Compound, Space group, Case, Theory, Quadrupole coupling eQVzz/h of ⁶⁹Ga [MHz], Net spin on the atom (in its Voronoi cell) [electrons]
wurtzite GaN, "P6₃mc, No. 186", "mercury substituting for gallium, charge +1, spin 1, about Cs symmetry, nucleus: Ga with 4 N at 1.93 to 1.96 Å, 3.92 Å from the atom with the most spin, mean of 2 alike", r2SCAN on HSE06 geometries, -8.39, 0.001